{"compound": "RbF2", "space_group": "I4/mmm, no. 139", "system": "Ba at the Rb position (Ba(Rb)), 1 in 8", "method": "HSE06", "remark": "doubtful: it includes the strain energy of another functional's geometry", "substitutional energy [eV]": -6.67}